Simulation summary

We ran r2SCAN meta-GGA on SnO$_{2}$ (P42/mnm) with a substitutional hafnium concentration of 1.1×10²¹ cm⁻³ (4.17% of the tin positions) (periodically doped with neutral impurities, r2SCAN cell parameters from before doping, excluding SOC) (remark: not checked against measurements) and found that its change in VBM energy due to doping, with the host atom cores as reference is 0.000 eV, its remaining spectral weight at the top of the valence band is 100 %, its VBM weight on Hf is 0.0 %, its energy shift of the bottom of the conduction band on doping, with the cores of the host atoms lined up is 0.159 eV, its conduction-band-edge spectral weight after doping is 96 % and its Hf contribution to the conduction band minimum is 0.9 %.
We ran HSEsol on As on Si's site next to a vacancy of O in alpha-quartz SiO2 [P3221] (in its lowest form at each charge) (remark: not checked against measurements) and found that its relaxation volume in charge state -1 with the Fermi level at the valence band maximum is 4.0 Å^3, its relaxation volume ΔV$_{rel}$ of the -1 charge state, Fermi energy at the conduction band edge is -12.7 Å^3, its strain derivative of the defect formation energy, dE_f/dε, for biaxial tension in the (001) plane, q = -1, E$_{F}$ at the VBM is -16 meV/%, its strain sensitivity of the defect formation energy under [100] uniaxial tensile stress, signed minimum over orientations (q = -1, Fermi level at VBM) is -33 meV/% and its max ∂E$_{form}$/∂ε for [100] uniaxial stress, tension positive, maximum taken over orientations, charge state q = -1, ε$_{F}$ = VBM is 19 meV/%.
We ran TASK on r²SCAN geometries on the APB on (110) in cubic GaP [F$\bar{4}$3m] (laterally displaced from the ideal geometry, in-plane biaxial strain ε = −2%, periodic faults 30 Å apart) (remark: not checked against measurements) and found that its computed bandgap narrowing is 0.419 eV, its valence band edge shift with respect to the perfect crystal is 0.319 eV and its conduction band minimum relative to that of the pristine bulk is -0.100 eV.
We ran rev-vdW-DF2 on the fragmentation of adsorbed Ru(PF$_{3}$)$_{2}$ into Ru(PF$_{3}$) and PF$_{3}$ adspecies on Al-terminated RuAl(100) (remark: this method puts whole depositions too far uphill; an adsorbate has partly split) and found that its ΔE$_{r}$ (each adsorbed species calculated separately) is 0.46 eV.
When Cl at an interstitial site in amorphous In-Ga-Zn oxide (In:Ga:Zn = 3:1:1 at. ratio) (E$_{F}$ − E$_{CBM}$ = 0, Δμ = 0 with respect to ½Cl$_{2}$) is calculated with DD-PBE0 (remark: a learned potential made the glass; not checked against measurements), the SD of E$_{form}$ over sites (charge state -1) is 0.36 eV.
When the reaction [C6H6N]* + Hf(NMe2)4 → NMe2* + [C6H6N]Hf(NMe2)3 (Hf(NMe2)4 = tetrakis(dimethylamido)hafnium) at a full inhibitor layer of aniline (bound by aniline + OH* → C6H6N* + H2O; 2.7 per nm²) on amorphous MoO$_{3}$ with 4.1 × 10¹⁴ OH/cm² (model of Mo native oxide) (1.46 nm² supercell) is calculated with rev-vdW-DF2//r²SCAN+rVV10 (remark: not checked against measurements; a structure isn't fully relaxed; an inhibitor lifts off the surface, over an unknown barrier; from a constrained structure, not a true saddle; its electronic state is in doubt; one patch of a glass that a learned potential made), the ΔE‡ relative to the separated reactants is -0.69 eV and the activation barrier from the adsorbed state is 0.81 eV.
We ran HSE06 (partly with r²SCAN force constants) + T-matrix and Boltzmann transport on an O$_{i}$ center in zinc-blende GeSi (ordered host, 1×10²⁰ defects per cm³ in charge state 0) (remark: the same calculation in r2SCAN missed its lab check; from a small supercell, whose images affect the defect strongly; the real, disordered material conducts heat much less well; rough, as an atom is too loosely held to be harmonic) and found that its drop in κ$_{lat}$ at T = 300 K is 50 % and its extra thermal resistivity at T = 300 K is 7.5 m K/kW.
When gaseous HfCp(OMe)3⁺ (doublet, cation of: (cyclopentadienyl)trimethoxohafnium) is calculated with ωB97X-D3(BJ), the lowest net spin population on one methoxy moiety from Hirshfeld partitioning is 0.01 and the highest Hirshfeld spin population among the individual methoxo ligands is 0.12.
When the elementary step *IrCl3 + *SiI3 → *IrCl2 + *SiClI3 on the Si-terminated (011) surface of IrSi (b < a < c setting) is calculated with harmonic transition-state theory on rev-vdW-DF2 (remark: this method missed its lab check on barriers; a lower path, on which other bonds change too, may exist; the barrier may be far too high, as the path may not begin at the reactant's lowest pose; further bonds break past the saddle), the log10(k$_{rev}$/s⁻¹) at 300 °C, per site at unit coverages is 10.1.
When a vacancy of C in C [Fd-3m] (net spin 3 μB at charge -1 and 2 μB at charge -2) is calculated with DD-r²SCAN (remark: such values missed their lab check), the E$_{em}$ for electron capture at q = -1 (vertical, if radiative) is 0.49 eV, the vertical photoionization energy for electron emission from charge state -2 is 0.70 eV, the E$_{em}$ for hole capture at q = -2 (vertical, if radiative) is 4.89 eV and the vertical optical ionization energy, hole to the valence band, initial charge state -1 is 5.09 eV.
When the Ni–As pair (neutral atoms, isolated) (lowest state found, referenced to the free atoms) is calculated with scalar-relativistic ωB97M-V (remark: not checked against measurements), the interatomic potential at 1.2 Å is 34.91 eV, the interatomic potential at 1.3 Å is 20.92 eV, the interatomic potential at 1.4 Å is 12.16 eV, the interatomic potential at 1.5 Å is 6.528 eV, the interatomic potential at 1.6 Å is 3.028 eV and the interatomic potential at 1.8 Å is -0.348 eV.
We ran r²SCAN+rVV10 on RP Ba$_{2}$HfO$_{4}$ (epitaxial (001) film, -2% in-plane biaxial strain, I4/mmm symmetry) (remark: not checked against measurements) and found that its strain-induced energy change ΔE from the zero-stress state is 85.3 meV per formula unit and its ½(σ$_{11}$ + σ$_{22}$) in the film plane (positive when tensile) is -6.1 GPa.
When the Ca–Bi pair (neutral atoms, isolated) (collision: head-on, energy: CM frame, electronic state: lowest found) is calculated with scalar-relativistic CCSD(T) (remark: not checked against measurements), the minimum approach distance at an energy of 300 eV is 0.905 Å, the minimum approach distance at an energy of 1000 eV is 0.650 Å and the minimum approach distance at an energy of 3000 eV is 0.4564 Å.
When the gas-phase reaction MoCp2H2 + NH3 → MoCp2H(NH2) + H2 is calculated with ωB97M(2)//PBE0-D3(BJ) (remark: not checked against measurements; the barrier from the reactants' complex may be much higher), the enthalpy of activation at 298 K (one step, relative to separated reactants) is 277.2 kJ/mol.
We ran a collision-limit estimate on PBE0-D3(BJ) on the gas-phase reaction Co2(CO)8 → 2 Co(CO)4 (remark: not checked against measurements; the dimer is a loose pair) and found that its log10 k$_{∞}$ (s⁻¹), upper bound, 200 °C is 11.7.
We ran r²SCAN+rVV10 on AlN (wurtzite), Y content 16.7% of cation sites ((0001) film, -2% biaxial strain, one Al$_{40}$Y$_{8}$N$_{48}$ SQS) (remark: this method missed its lab check) and found that its ion-clamped dielectric constant perpendicular to c is 4.70 and its electronic contribution-only relative permittivity ε$_{∞}$,33, 3 ∥ c is 4.87.
When the reaction Ru(cymene)(chd)* → Ru(cyclo[C(C(CH3)2)CHCHC(CH3)CHCH])(chd)* + H* on Ru(10-11) (chd: 1,3-cyclohexadiene, cymene: p-cymene) is calculated with RPBE//rev-vdW-DF2, the apparent activation energy relative to the gas-phase reactant is 1.34 eV.
We ran PBEsol (partly with r²SCAN force constants) + T-matrix and Boltzmann transport on a Ni$_{i}$ center in MgO (with 1 × 10²⁰ cm⁻³ of charge-neutral defects) (remark: the same calculation in r2SCAN missed its lab check; rough, as an atom is too loosely held to be harmonic) and found that its drop in κ$_{lat}$ at T = 300 K is 46 % and its extra thermal resistivity at T = 300 K is 15 m K/kW.
We ran B2GP-PLYP-D3(BJ)//ωB97X-D3(BJ) on the gas-phase dissociation InMe2(vinyl) → InMe(vinyl) + CH3 (remark: not checked against measurements) and found that its BDE at 0 K is 2.65 eV.
When a surface O atom (bonded to 2 Hf, and to O of the adsorbate; 2.2 Å below the adsorbate-free surface's top heavy atom) beside adsorbed atomic O on amorphous HfO$_{2}$ with a surface OH density of 6.7 nm⁻² (0.84 nm⁻² coverage) is calculated with r²SCAN+rVV10 (remark: one small patch, and a learned potential made the glass; a bond of the surface opens), the length of the shortest oxygen–hafnium bond is 2.19 Å, the maximum bond distance r$_{max}$(O–Hf) is 2.22 Å and the surface–adsorbate O–O bond distance is 1.47 Å.
When a Zn atom (bonded to 4 O; 3.71 Å from the defect) at an O vacancy (charge +2; the missing O was bonded to 1 Ga and 2 Zn; nearest metals Zn at 1.9 Å, Ga at 2.1 Å, Zn at 2.6 Å, Zn at 2.8 Å and Zn at 3.3 Å) in amorphous InGaZnO$_{4}$ is calculated with LAK on r²SCAN geometries (remark: such values missed their lab check; a learned potential made the glass), the nuclear quadrupole coupling constant C_Q of ⁶⁷Zn is 21.6 MHz.
We ran r2SCAN meta-GGA on a Zn atom (bonded to 4 O; 3.80 Å from the defect) at interstitial H (charge -1; as a hydroxyl; nearest metals In at 2.5 Å, In at 2.6 Å, In at 2.8 Å, In at 2.8 Å and Zn at 3.4 Å) in amorphous In-Ga-Zn oxide (In:Ga:Zn = 10:1:1) (remark: not checked against measurements; a learned potential made the glass; it may ionize in a larger cell; metals trap two of the electrons, and in HSE06 such forms are almost never as stable as charge +1; without the cell's charged background, about 0.2 eV higher per unit of positive charge; with the core hole its sign may differ) and found that its initial-state ΔBE(Zn 1s) vs. the Zn mean in the defect-free film is -0.41 eV and its initial-state Zn 1s core-level binding energy shift relative to the same atom in the defect-free structure is -0.13 eV.
We ran r2SCAN meta-GGA on O_i in a-Ga$_{2}$O$_{3}$ (charge -2, as an oxide ion, with O bonded to Ga at 1.85 Å, Ga at 1.91 Å, Ga at 1.94 Å) (remark: a learned potential made the glass) and found that its highest harmonic frequency from a partial Hessian of the defect atoms only is 659 cm⁻¹ and its Bader charge q$_{Bader}$ of that O is -1.32 e.
When the reaction SiCl2CH3* → SiClCH3* + Cl* on Si-terminated ZrSi2(021) (axes c < a < b) is calculated with rev-vdW-DF2 (remark: not checked against measurements), the ΔE$_{r}$ (each adsorbed species calculated separately) is -0.56 eV.
We ran ωB97M-V/SMD//B3LYP-D4 on HOCl oxidation of the Ge–Ge linkage of GeH$_{2}$(GeH$_{3}$)-GeH$_{3}$ (a molecular model of germanium) in water (3 additional explicit water molecules, 1 M etchant, single-step oxidation) (remark: this method missed its lab check) and found that its electronic energy ΔE of the prereaction complex referenced to the free reactants is -26.1 kJ/mol, its electronic energy of the transition state relative to the separated reactants (2 Ge-O bonds form, Ge-Ge breaks, O-Cl breaks and H transfer) is 96.2 kJ/mol and its electronic energy of the post-reaction complex with respect to the separated reactants is -324.7 kJ/mol.
When Zn at the Σ11 (113)[1-10] symmetric tilt grain boundary in fcc Ir (one solute atom per 0.86 nm²) is calculated with r2SCAN meta-GGA (remark: only its sign was checked against measurements), the Rice-Wang strengthening energy per solute atom (positive = strengthening, negative = embrittling), solute in its most stable site on either fracture surface is -1.00 eV and the Δ(2γ_int), solute at its most stable site on either fracture surface is -0.19 J/m^2.
When a surface Al atom (bonded to 3 O, and to O of the adsorbate; 0.3 Å above the adsorbate-free surface's top heavy atom) beside intact adsorbed HCOOH on clean (0001)-oriented α-Al$_{2}$O$_{3}$ surface (0.73 nm⁻² coverage) is calculated with HSE06 ΔSCF on r²SCAN+rVV10 geometries (remark: at best metastable, as a reacted form is lower), the Al 2p3/2 core-level shift with respect to the substrate line is 0.02 eV.
When a free-standing 1.1 nm thick (111) film of Rh [Fm-3m] (5 atomic layers, with 8 H atoms/nm² adsorbed in an ordered layer on the top face) is calculated with r2SCAN meta-GGA (remark: not checked against measurements; magnetic here, unlike the bulk, perhaps spuriously), the E$_{ads}$ per H atom (vs. ½ H$_{2}$, negative = exothermic, ZPE excluded) is -0.59 eV.
We ran optB88-vdW//rev-vdW-DF2 on PH$_{3}$ on Ni/Si-terminated NiSi(111) (remark: the same calculation in rev-vdW-DF2 missed its lab check on binding energies) and found that its harmonic Gibbs free energy of adsorption at 10 Pa and 200 °C is 0.41 eV, its harmonic Gibbs free energy of adsorption at 10 Pa and 300 °C is 0.64 eV and its harmonic Gibbs free energy of adsorption at 10 Pa and 400 °C is 0.87 eV.
When the Mo–Hg pair (neutral atoms, isolated) (collision treated classically, repulsive wall only, lowest state found, as a function of relative translational energy) is calculated with scalar-relativistic MP2 (remark: not checked against measurements), the MTCS at 100 eV is 5.48 Å² and the MTCS at 300 eV is 3.51 Å².
When the etch step (*N)2(*NH)SiF + HCOOH(g) → (*N)2SiF(OCHO)···*NH2 (HCOOH adding across the Si-N back bond (to *NH)) on β-Si$_{3}$N$_{4}$(0001) surface with 6.0 NH$_{2}$ and 6.0 NH groups per nm² (1.50 nm² surface cell) is calculated with ωB97M-V//r²SCAN+rVV10 with a CCSD(T) cluster correction (remark: r2SCAN+rVV10 missed its lab check on barriers; a lower path may exist), the activation energy from the adsorbed state is 1.16 eV, the saddle-point energy relative to the separated reactants is 0.55 eV and the reverse reaction barrier with an intermediate as the initial state is 0.11 eV.
When P on N's site in wurtzite AlN [P63mc] (charge +1, spin 1/2, about C3v symmetry, nucleus: Al with 3 N at 1.85 Å and 1 P at 2.42 Å, 2.42 Å from the atom with the most spin) is calculated with PBEsol on HSE06 geometries (remark: the isotropic part lacks core polarization), the isotropic hyperfine parameter a for ²⁷Al is -14.3 MHz and the ²⁷Al anisotropic hyperfine constant b (A∥ = a + 2b) is 7.63 MHz.